r2SCAN+rVV10 gives AlMnO₆Sb₂ (space group P-1) a formation energy of -2.07 eV/atom.

GGA-PBE gives As₂O₅Si (space group P2₁2₁2) a density of 2.65 g/cm³, an energy above competing phases of 63 meV/atom and a cohesive energy of 4.99 eV/atom.